DFT results

DFT-r2SCAN gives SrAl2Te4 (I422) (-2.25% biaxial strain in the (001) plane, other dimensions held) a lowest zone-center optical phonon frequency (negative if imaginary) of 40.85 cm^-1, an average electronic part of the relative permittivity of 6.728 and an isotropically averaged refractive index n(λ → ∞) of 2.594.

MACE-MPA-0 (machine-learned potential) predicts that tetragonal Zr2Au3 (P4/nmm, #129) has a lowest zone-center optical phonon frequency (negative if imaginary) of 41.81 cm^-1.